First-principles data

DFT (r2SCAN) predicts that interstitial O near the interface of amorphous HfO2 on amorphous InGa3Zn2O8 (0.1 Å into the amorphous HfO2 from interface 2, bonded to 1 In + 2 O at charge +2, bonded to 2 Ga + 1 In + 1 Zn at charge -2) (remark: one site in one model; one charge is only metastable; the glass itself may hold the carrier; the defect moves or rebonds away from this site; the same calculation in HSE06 missed its lab check) has a trap energy E_T − E_V for the 0/-1 transition, with respect to the a-InGa3Zn2O8 valence band of 1.81 eV.